First-principles data

Within r²SCAN ΔSCF on r²SCAN+rVV10 geometries, a C atom (in C5H5; bonded to H and 2 C, and to Ru of the surface; C-C 1.42 to 1.46 Å, C-surface Ru 2.40 Å; one of 2 alike) of the adsorbed product of the step RuCp2 → Ru(C5H5)* + C5H5* on 0.25 ML O(hcp)/Ru(0001)-(2×2) (adsorbed at an areal density of 0.99/nm²) (remark: its lab check passed, but had no case like this; the product may have lower forms) is found to have a BE(C 1s) relative to the Fermi edge with single-line experimental calibration of 284.31 eV.
Within CCSD(T)-corrected RPA+rSE//r²SCAN+rVV10, H2O on β-Si3N4(0001) (6.0 Cl/nm², 6.0 NH/nm²) (associative (non-dissociative) adsorption at 0.67 nm⁻²) (remark: not checked against measurements; at best metastable, as a reacted form is lower in r2SCAN+rVV10) is found to have a binding energy to the surface (negative if bound) of -0.14 eV.
Within HSE06 ΔSCF on r²SCAN+rVV10 geometries, a C atom (in a molecule with no bond to the surface; bonded to 3 H and C; one of 6 alike) of intact adsorbed SiH2(NHtBu)2 on amorphous SiO2 with 4.1 OH per nm² (coverage 0.69 per nm²) (remark: not checked against measurements; one small patch, and a learned potential made the glass; the surface is metastable, as it has a lower form) is found to have a core-level C 1s binding-energy shift (relative to C bonded to 3 H and C in gaseous SiH2(NHtBu)2) of -0.34 eV.
Within optB88-vdW//rev-vdW-DF2, the reaction Zr(N(CH3)2)* → Zr(CH3NCH2)* + H* on Si-terminated ZrSi2(021) (axes c < a < b) (remark: the same calculation in rev-vdW-DF2 missed its lab check; the barrier may be too low, as DFT didn't follow the whole path) is found to have an intrinsic activation energy of the surface step, from the adsorbed reactant of 0.98 eV.
Within B2GP-PLYP-D3(BJ)//ωB97X-D3(BJ), the gas-phase dissociative electron attachment e⁻ + APTES → CH3CH2OSi(CH2CH2CH2)(OCH2CH3)2⁻ (rearranged) + NH2 (parent molecule: (3-aminopropyl)triethoxysilane) (remark: not checked against measurements) is found to have a thermochemical threshold at 0 K of 2.41 eV.
Within rev-vdW-DF2, the dissociation of adsorbed SiCl2N(C(CH3)(NCH(CH3)2))(CH(CH3)2) into adsorbed iPr-amd and adsorbed SiCl2 on Ni/Si-terminated NiSi(111) (iPr-amd: N,N'-diisopropylacetamidinate) is found to have a d(N–Si) at the transition state for the bond being cleaved of 2.40 Å, an absolute value of the transition-state imaginary frequency, frozen slab of 157 cm⁻¹, a net charge on the adsorbate at the saddle point (Bader partitioning) of -0.63 e and a zero-point energy contribution to the forward activation barrier of -0.02 eV.
The [11-2]-oriented open step edge on the (111) face of NiSi2 (fluorite structure, unreconstructed, terrace ending in a whole Si-Ni-Si layer, one layer high, from the vicinal (021) surface with terraces 3.8 Å wide, second lowest-energy edge termination in PBEsol at midway chemical potentials, whose least coordinated atom is Ni with 4 neighbours, with 1 fewer Si atom per period than the crystal and its terraces would have) was studied in RPBE on rescaled PBEsol geometries (remark: the same calculation in r2SCAN+rVV10 missed its lab check), where its E_step per period (μ halfway between the pure-element limits) equals 798 meV, its step line energy at the midpoint of the chemical potential range bounded by the pure elements equals 119.0 meV/Å, its E_step per period (Ni-rich, μ_Ni = μ of pure Ni) equals 564 meV and its E_step per period (Si-rich, μ_Si = μ of pure Si) equals 1032 meV.
Within HISS, an N vacancy close to the Si3N4/GaN interface for the two polar orientations of GaN (N-face (000-1) GaN/a-Si3N4 interface 2, site 4.0 Å into the Si3N4, bonded to 3 Si) (remark: one site in one model; a metastable level in HSE06; not converged with the cell's size; the same calculation in HSE06 missed its lab check) is found to have an ε(+3/+2) − E_VBM, GaN of 2.84 eV.
Ga2PdLu (Cmcm) (r²SCAN geometry, a < c < b setting) was studied in LAK, where its Fermi velocity averaged over the Fermi surface equals 7.16 ×10⁵ m/s.
the reaction SiClF2* → SiClF* + F* on Si-terminated tetragonal MoSi2(112) was studied in optB88-vdW//rev-vdW-DF2 (remark: not checked against measurements), where its reaction energy E_rxn, non-interacting separate adsorbates equals -0.04 eV.
Within RPBE//rev-vdW-DF2, the reaction Ti(C2H5)Br3* + H* → TiBr3* + C2H6* on Al-terminated γ-TiAl(110) (remark: this method puts whole depositions too far uphill; may include the slab's own magnetism) is found to have a reaction energy E_rxn, non-interacting separate adsorbates of -0.48 eV.
Within ωB97M-V//PBE0-D3(BJ), the gas-phase reaction Si(CH2tBu)(NMe2)3 → Si(NMe2)3 + CH2tBu is found to have a bond dissociation energy at 298 K (as an enthalpy) of 381.2 kJ mol⁻¹, a Gibbs energy change on reaction at 298 K and 1 bar of 310 kJ mol⁻¹, a Gibbs energy change on reaction at 500 K and 1 bar of 262 kJ mol⁻¹ and a Gibbs energy change on reaction at 700 K and 1 bar of 214 kJ mol⁻¹.